Computed values

compound & symmetry & case & functional & remark & result \\
\hline
WC & P-6m2 & randomly placed N atoms on C sites, 2.9 per 100 lattice sites, or 6% of the C sites & PBEsol & - & minimum interatomic distance r_min for N-N pairs 4.03 Å; smallest separation between any nitrogen atom and its nearest carbon neighbour 2.81 Å; smallest separation between any nitrogen atom and its nearest tungsten neighbour 2.18 Å; minimum interatomic distance r_min for C-C pairs 2.81 Å; smallest separation between any carbon atom and its nearest tungsten neighbour 2.17 Å; minimum interatomic distance r_min for W-W pairs 2.82 Å \\
amorphous oxide of Ga and Zn in the atomic ratio 1:1 & - & O atom (bonded to 1 Ga and 2 Zn; 2.53 Å from the defect) at an O vacancy holding two H (charge 0; as two H on metals; the missing O was bonded to 2 Ga and 1 Zn; nearest metals Ga at 1.8 Å, Zn at 1.9 Å, Ga at 2.2 Å, Zn at 3.2 Å and Ga at 3.2 Å) & r2SCAN & such values missed their lab check; a learned potential made the glass; the sign means little, as η is near 1 & electric quadrupole coupling constant C_Q of the O-17 nucleus 2.85 MHz; asymmetry ηQ of the quadrupole coupling tensor 0.93 \\
adsorbed TiBr4 on the hydroxylated (-111) surface of monoclinic ZrO2, with 4.5 bridging OH groups per nm² & - & coverage 0.75 × 10¹⁴ cm⁻², molecular state & ωB97M-V//r2SCAN+rVV10 & not checked against measurements; a bond of the surface opens & ΔE_ads (negative means binding) -3.02 eV \\
HfCp(NMe2)3 adsorbed on hydroxylated bixbyite Y2O3(111), with 3.1 bridging OH per nm² & - & coverage 0.52 × 10¹⁴ cm⁻², molecular state & HSE06-D3//r2SCAN+rVV10 & not checked against measurements; a bond of the surface opens & ΔE_ads (negative means binding) -1.73 eV \\
a free-standing (001) film of 6 cation layers cut from polar orthorhombic (Pca21) HfO2 & - & polar axis c, 1×2 cell, with 2 × (OH⁻ added on the positive face and H⁺ added on the negative face), doped with 2 In for Hf and 1 O vacancy per 52 Å² cell, dopants in the outermost cation layer at the polarization's positive face & PBEsol on r2SCAN+rVV10 geometries & the same calculation in r2SCAN+rVV10 missed its lab check; includes a lasting rearrangement of the host & segregation energy from the film's middle (negative if favorable) -0.176 eV per In \\
the reaction CH2CO* → CH2C* + O* on Ni(111) & - & - & RPBE//rev-vdW-DF2 & not checked against measurements & ΔE_rxn (species adsorbed separately) -0.41 eV \\
reaction cod* + O* → cyclo[CCH2CH2CHCHCH2CH2CH]* + OH* on Ir(111) & - & cod: 1,5-cyclooctadiene & rev-vdW-DF2 & this method missed its lab check & transition-state energy relative to the separately adsorbed reactants 0.96 eV \\
unsupported 6-cation-layer (111) slab cleaved from ferroelectric o-HfO2 (Pca21) & - & 1×2 slab, polar c axis, OH⁻ and H⁺ adsorbed on the positive and negative faces respectively, 2 of each per 90 Å² cell & LDA on r2SCAN+rVV10 geometries & not checked against measurements; sensitive to the arrangement of H & vacuum level offset ΔE_vac (positive polar face minus negative polar face) 0.31 eV \\